We ran ωB97M-V/SMD//B3LYP-D4 on the aqueous cleavage of the Sn-O bond of Sn(OH)3-OIn(OH)2(H2O) (a cluster model of an oxide of In, Ga, Zn or Sn, such as IGZO or ITO) by acid hydrolysis with H3O⁺ (hydrolytic pathway, 1 M etchant, 3 added explicit waters) (remark: this method missed its lab check; the change with temperature is unreliable; the metal has fewer neighbors than in many solids, so may react far more easily than its film; the metal may hold too few waters; ωB97M-V's barriers on metals are below measured ones; forms with a further bridge, which can be much lower, were left out) and found that its maximum Gibbs energy rise from the reactants or any minimum to a later transition state at 80 °C is 57.9 kJ mol⁻¹, its common logarithm of the transition-state theory (TST) rate per bond per second in 1 molar etchant at 80 °C is 4.3, its maximum Gibbs energy rise from the reactants or any minimum to a later transition state at 160 °C is 60.1 kJ mol⁻¹ and its common logarithm of the transition-state theory (TST) rate per bond per second in 1 molar etchant at 160 °C is 5.7. We ran ωB97M-V/SMD//B3LYP-D4 on the aqueous cleavage of the Si-N bond of Si(NH2)3-NH2 (a cluster model of silicon nitride) by water (no further explicit waters, etchant at 1 mol/L, associative path) (remark: this method missed its lab check; the change with temperature is unreliable; ωB97M-V's Si-N barriers are far below those from measured etch rates) and found that its maximum Gibbs energy rise from the reactants or any minimum to a later transition state at 80 °C is 102.1 kJ mol⁻¹, its decadic logarithm of the Eyring–Polanyi rate per bond in s⁻¹ at 80 °C in neat water is -2.2, its maximum Gibbs energy rise from the reactants or any minimum to a later transition state at 160 °C is 109.0 kJ mol⁻¹ and its decadic logarithm of the Eyring–Polanyi rate per bond in s⁻¹ at 160 °C in neat water is -0.2.